{"compound": "K1 Li3 Se2", "space_group": "P-3m1", "method": "HSE06", "calculated Eg [eV]": 4.0}
{"compound": "Ba2NH (barium hydride nitride)", "space_group": "R-3m", "method": "G0W0 with spin-orbit coupling", "calculated Eg [eV]": 2.0}
{"compound": "PbTiO3 (lead(II) titanate)", "space_group": "R-3c", "method": "r2SCAN+rVV10", "calculated Eg [eV]": 1.9}
{"compound": "Hg2CdCl4", "space_group": "C2/m", "method": "HSE06+D3", "calculated Eg [eV]": 3.9}